Simulation summary

Y4Cr2NbSbO14 in C2 by r2SCAN+U, quasi-harmonic to first order => mean linear thermal expansion at 300 K by r2SCAN+U 8.3 10⁻⁶/K, mean linear thermal expansion from 300 to 1000 K by r2SCAN+U 9.6 10⁻⁶/K, mean Grüneisen parameter at 300 K by r2SCAN+U 1.73, thermal pressure coefficient at 300 K by r2SCAN+U 4.52 MPa/K
Ti3V2O9 in C2/c by r2SCAN+U, quasi-harmonic to first order => mean linear thermal expansion at 300 K by r2SCAN+U 6.6 10⁻⁶/K, mean linear thermal expansion from 300 to 1000 K by r2SCAN+U 8.1 10⁻⁶/K, mean Grüneisen parameter at 300 K by r2SCAN+U 1.43, thermal pressure coefficient at 300 K by r2SCAN+U 4.24 MPa/K